DFT results

| compound | space group | case | theory | result |
|---|---|---|---|---|
| Ba2MgAsSb(100) surface | Cmc21 | 7.1 Å thick film | DFT-HSE06 | calculated smallest direct gap 0.937 eV |
| ordered GaP0.8Sb0.2(010) surface | Cm | 3.9 Å thick film | HSE12 | calculated smallest direct gap 2.805 eV |
| RbBS2 | - | (11-20) film, about 8 Å thick, with Cs for the outermost Rb | DFT-r2SCAN | calculated smallest direct gap 3.033 eV |
| Mg2ZnO3 | P4/nmm | - | HSE12s | calculated smallest direct gap 5.296 eV |
| BaSrCdPBi | Cmc21 | (010) surface, 17.0 Å film | DFT-HSE06 | calculated smallest direct gap 0.254 eV |
| In3Ga2PSb4(100) surface | Imm2 | 8.8 Å thick film | DFT-HSE06 | calculated smallest direct gap 1.069 eV |
| LaH2Cl | R-3m | atomically thin sheet, N = 3 layers | rVV10 | calculated smallest direct gap 2.873 eV |
| Cd3HgS2Te2(11-20) surface | P3m1 | 8.7 Å thick film | DFT-HSE06 | calculated smallest direct gap 2.066 eV |
| Al2TeSe4(100) surface | I4/m | 11.2 Å thick film | DFT-HSE06 | calculated smallest direct gap 2.101 eV |
| KNa2VO4 | - | (100) film, about 14 Å thick (on the ordered crystal's own axes) | HSE12 | calculated smallest direct gap 5.504 eV |
| SrH2S2 | P-3m1 | atomically thin sheet, 1 ML | HSE06+D3 | calculated smallest direct gap 4.926 eV; hole mass (harmonic mean over directions) 0.840 m_e |
| Cd2ZnSe3 | - | (110) thin film, film thickness ca. 8 Å, Miller–Bravais indices {21-30} in the underlying hexagonal lattice | DFT-r2SCAN | calculated smallest direct gap 2.130 eV |
| Cu2GeSe2Te(100) surface | Imm2 | 8.1 Å thick film | DFT-HSE06 | calculated smallest direct gap 0.625 eV |
| Bi2InS4Cl | C2/m | - | r2SCAN+rVV10 | calculated smallest direct gap 2.121 eV |
| NaCNS(110) surface | Pnma | 9.6 Å thick film | DFT-HSE06 | calculated smallest direct gap 4.446 eV |
| ordered GaSe0.5S0.5 | P2/m | - | evGW0@r2SCAN | calculated smallest direct gap 2.550 eV |